Simulation summary

Calculations on VCu3 (space group Fm-3m) with AM05 yield a formation energy of 0.16 eV/atom. Calculations on Zn2SnSiAsP3 (space group P1) with DFT-PBEsol yield a formation energy of -0.22 eV/atom. With PET-MAD-S 1.6 (machine-learned potential), we obtain for BaLu3 (space group P4/mmm) a formation energy of 0.19 eV/atom. Calculations on Y3SiC (space group Pm-3m) with MACE-MPA-0 (machine-learned potential) yield a formation energy of -0.50 eV/atom.